MgRh2Si2 (I4/mmm) by DFT-PBE → calculated density 6.00 g/cc, E_hull (compound itself excluded from the hull) -50 meV per atom, E_coh per atom 5.13 eV per atom, electronic DOS g(EF) 0.40 per eV per atom
Y2Zr2Te5 (P-3m1) by DFT-PBE → calculated density 6.13 g/cc, E_hull (compound itself excluded from the hull) 204 meV per atom, E_coh per atom 4.65 eV per atom, electronic DOS g(EF) 0.57 per eV per atom
SrNi4Ga (P-6m2) by DFT-PBEsol → calculated density 7.49 g/cc, electronic DOS g(EF) 0.85 per eV per atom
Dy2CCl2 (P-3m1) by r²SCAN+rVV10 → calculated density 6.29 g/cc, E_hull (compound itself excluded from the hull) -15 meV per atom